Calculated properties

## C20H17N3O3 (space group P1), at 1 GPa
CAM-B3LYP results
calculated band gap: 6.9 eV

## CsTlIn₂ICl₃ (space group No. 6)
DFT-r2SCAN results
calculated band gap: 2.6 eV

## AuAlF₅ (space group No. 85)
rVV10 results
remark: doubtful: a missing or small moment may come from starting with too little spin, or none
calculated band gap: 0.0 eV

## thiourea (CH₄N₂S) (space group No. 62), at 6 GPa
r2SCAN+D4 results
calculated band gap: 3.2 eV